crystal, method, remark, density [g/cm³], Young's modulus [GPa], mean coordination of the cations, mean bond length [Å], formation energy [eV/atom]
Ge₀.₆₂Nb₀.₂₆Hf₀.₁₂Ox glass, r²SCAN+rVV10, a learned potential made the glass, 4.446, 64.970, 4.723, 1.859, -2.255
amorphous Ta63Hf27Ba10 oxide, r²SCAN+rVV10, a learned potential made the glass, 7.844, 96.075, 6.242, 2.143, -3.254